First-principles data

RhSi (Pnma), 0.2 at.% excess Rh; r2SCAN + dilute-defect thermodynamics (remark: this method missed its lab check on diffusion in compounds; a lower path may exist); effective diffusion activation energy, Rh vacancy mechanism, c direction, 300 °C, including vacancy formation and migration 7.15 eV; effective activation energy for diffusion along c via the Rh antisite-vacancy pair at 300 °C (formation + migration) 1.54 eV; effective activation energy for diffusion along c via the Si antisite-vacancy pair at 300 °C (formation + migration) 12.25 eV; effective activation energy for divacancy-mediated diffusion along the c axis at 300 °C (formation + migration) 5.55 eV; effective activation energy of Rh interstitial diffusion along the c axis at 300 °C (formation + migration) 3.69 eV
orthorhombic Rh2Si (Pnma, #62), Rh excess of 0.2 at.%; r2SCAN + dilute-defect thermodynamics (remark: this method missed its lab check on diffusion in compounds); apparent activation energy of b-axis diffusion at 300 °C, Rh vacancy mechanism, formation plus migration 2.81 eV; apparent b-axis diffusion activation energy at 300 °C, Si antisite–vacancy complex mechanism, formation plus migration 6.79 eV; effective Arrhenius activation energy at 300 °C for interstitial diffusion of Rh along [010], defect formation included 3.99 eV; effective Arrhenius activation energy at 300 °C for interstitial diffusion of Si along [010], defect formation included 5.30 eV